We ran MACE-MPA-0 (machine-learned potential) on PdY [Cmcm, #63] (fixed YNi cell) and found that its lowest optical phonon at the zone centre (negative if imaginary) is 92.58 cm⁻¹. We ran PBEsol on InGaZnO4 [R3m] (-2% biaxial strain in the (0001) plane) and found that its lowest optical phonon at the zone centre (negative if imaginary) is 84.83 cm⁻¹, its mean lattice thermal conductivity at 300 K is 24.80 W/(m K), its lattice thermal conductivity across the c axis at 300 K is 28.37 W/(m K), its lattice thermal conductivity along the c axis at 300 K is 17.66 W/(m K) and its mean lattice thermal conductivity at 300 K with a single isotope of each element is 25.48 W/(m K). We ran PBEsol on palladium silicide [Fm-3m, #225] and found that its lowest optical phonon at the zone centre (negative if imaginary) is 192.9 cm⁻¹. When cubic HfCaF<sub>6</sub> is calculated with PBEsol, the lowest optical phonon at the zone centre (negative if imaginary) is 31.94 cm⁻¹, the mean electronic relative permittivity is 1.939, the long-wavelength refractive index (mean over directions) is 1.393 and the birefringence (extraordinary less ordinary index) is 0.000. When Ag3AuTeSe [R3] (-1.6% biaxial strain in the (0001) plane) is calculated with r2SCAN, the lowest optical phonon at the zone centre (negative if imaginary) is 47.03 cm⁻¹. When MoPt2-type Pt<sub>2</sub>W ((001) in-plane biaxial strain of +3%) is calculated with PET-OMAD-S (machine-learned potential), the lowest optical phonon at the zone centre (negative if imaginary) is 94.36 cm⁻¹. When BeCdO2 [Pmn21] is calculated with PET-MAD-S 1.6 (machine-learned potential), the lowest optical phonon at the zone centre (negative if imaginary) is 75.89 cm⁻¹. When LaOsSi3 [I4mm] (-1% biaxial strain in the (001) plane) is calculated with PET-OMat-S (machine-learned potential), the lowest optical phonon at the zone centre (negative if imaginary) is 114.6 cm⁻¹.